LuAlO$_3$ in Imma, No. 74, (121) face, terminated by 2 O over O, from the bulk band edges / DFT (r2SCAN) / ionisation energy 7.13 eV
rutile-type CaCl$_2$, (101) face, terminated by Cl over Ca, from the bulk band edges / hybrid DFT (HSE06) / ionisation energy 8.37 eV
ThTi$_2$O$_6$ in C2/c, No. 15, (110) face, terminated by O over O and Ti, from the bulk band edges / DFT (r2SCAN) / ionisation energy 7.87 eV
Ag3NSeO3 in R3c, (11-20) surface, ending in Ag over O, from the bulk band edges / DFT (r2SCAN) / ionisation energy 5.46 eV
Ba4Hf3S10 in I4/mmm, (100) surface, ending in Ba4Hf3S10 over Ba4Hf3S10, from the bulk band edges / hybrid DFT (HSE06) / ionisation energy 5.30 eV
CsPO$_2$S in P-1, No. 2, (010) face, terminated by S over Cs, from the bulk band edges / hybrid DFT (HSE06) / ionisation energy 6.14 eV
FeSeS in Pmn2$_1$, No. 31, (010) face, terminated by Se over Fe, from the bulk band edges / DFT (r2SCAN) / ionisation energy 5.05 eV
SrLa$_2$O$_4$ in Fd-3m, No. 227, (110) face, terminated by half a layer of La over O, from the bulk band edges / DFT (r2SCAN) / ionisation energy 4.18 eV